r2SCAN+rVV10 predicts that triclinic C12H11NO3 [P-1] has an elastic stiffness constant C44 of 10.6 GPa, an elastic stiffness constant C55 of 4.8 GPa, an elastic stiffness constant C66 of 5.1 GPa, an elastic stiffness constant C14 of -1.7 GPa, an elastic stiffness constant C15 of 0.9 GPa and an elastic stiffness constant C16 of -0.9 GPa.

r2SCAN predicts that tetragonal Ca2NiPt4Ga3 [P-4m2] has an elastic stiffness constant C11 of 153 GPa, an elastic stiffness constant C12 of 93.4 GPa, an elastic stiffness constant C13 of 111 GPa, an elastic stiffness constant C33 of 187 GPa, an elastic stiffness constant C44 of 34.1 GPa and an elastic stiffness constant C66 of 51.5 GPa.

r2SCAN predicts that Sc5Hf3 [Pmm2] has an elastic stiffness constant C11 of 143 GPa, an elastic stiffness constant C12 of 39.9 GPa, an elastic stiffness constant C13 of 45.9 GPa, an elastic stiffness constant C22 of 134 GPa, an elastic stiffness constant C23 of 39.6 GPa and an elastic stiffness constant C33 of 130 GPa.

r2SCAN predicts that monoclinic La2C2F [C2/c] has an elastic stiffness constant C11 of 74.2 GPa, an elastic stiffness constant C12 of 36.0 GPa, an elastic stiffness constant C13 of 52.9 GPa, an elastic stiffness constant C22 of 85.7 GPa, an elastic stiffness constant C23 of 41.0 GPa and an elastic stiffness constant C33 of 142 GPa.

r2SCAN+rVV10 predicts that monoclinic CuAsF5 [C2/c] has an elastic stiffness constant C46 of -1.2 GPa.

r2SCAN gives orthorhombic CaLaPtAu [Amm2] an elastic stiffness constant C11 of 107 GPa, an elastic stiffness constant C12 of 64.2 GPa, an elastic stiffness constant C13 of 58.3 GPa, an elastic stiffness constant C22 of 96.9 GPa, an elastic stiffness constant C23 of 44.8 GPa and an elastic stiffness constant C33 of 103 GPa.

r2SCAN predicts that triclinic Bi2MgTiO6 [P1] has an elastic stiffness constant C45 of 2.1 GPa, an elastic stiffness constant C46 of 7.1 GPa and an elastic stiffness constant C56 of 4.5 GPa.

r2SCAN+rVV10 predicts that triclinic AgSb2F12 [P-1] has an elastic stiffness constant C24 of 2.1 GPa, an elastic stiffness constant C25 of -1.4 GPa, an elastic stiffness constant C26 of 0.8 GPa, an elastic stiffness constant C34 of 2.5 GPa, an elastic stiffness constant C35 of -0.7 GPa and an elastic stiffness constant C36 of -3.4 GPa.

r2SCAN gives monoclinic Sc3O2Se2 [C2/m] an elastic stiffness constant C46 of -9.7 GPa.

r2SCAN gives monoclinic Zr4Ir3Pd [Pm] an elastic stiffness constant C11 of 238 GPa, an elastic stiffness constant C12 of 163 GPa, an elastic stiffness constant C13 of 153 GPa, an elastic stiffness constant C22 of 273 GPa, an elastic stiffness constant C23 of 152 GPa and an elastic stiffness constant C33 of 158 GPa.

r2SCAN gives orthorhombic BaCuMg2Se4 [Cmcm] an elastic stiffness constant C11 of 94.3 GPa, an elastic stiffness constant C12 of 48.2 GPa, an elastic stiffness constant C13 of 29.3 GPa, an elastic stiffness constant C22 of 75.7 GPa, an elastic stiffness constant C23 of 47.1 GPa and an elastic stiffness constant C33 of 68.7 GPa.

r2SCAN gives triclinic Sr5Ti2N6 [P-1] an elastic stiffness constant C44 of 39.6 GPa, an elastic stiffness constant C55 of 41.4 GPa, an elastic stiffness constant C66 of 38.8 GPa, an elastic stiffness constant C14 of -1.8 GPa, an elastic stiffness constant C15 of 7.3 GPa and an elastic stiffness constant C16 of -2.3 GPa.

r2SCAN+rVV10 gives monoclinic Tl2HfSe3 [P21/m] an elastic stiffness constant C11 of 62.1 GPa, an elastic stiffness constant C12 of 16.9 GPa, an elastic stiffness constant C13 of 29.3 GPa, an elastic stiffness constant C22 of 78.9 GPa, an elastic stiffness constant C23 of 19.8 GPa and an elastic stiffness constant C33 of 45.9 GPa.

r2SCAN predicts that monoclinic Ba6Sn2N [P21/c] has an elastic stiffness constant C46 of -0.2 GPa.

r2SCAN gives CaNb4O8 [Cm] an elastic stiffness constant C46 of -14.6 GPa.

r2SCAN predicts that rhombohedral BaCr6S8 [R-3] has an elastic stiffness constant C11 of 91.8 GPa, an elastic stiffness constant C12 of 24.8 GPa, an elastic stiffness constant C13 of 34.4 GPa, an elastic stiffness constant C33 of 147 GPa, an elastic stiffness constant C44 of 27.8 GPa and an elastic stiffness constant C14 of 4.7 GPa.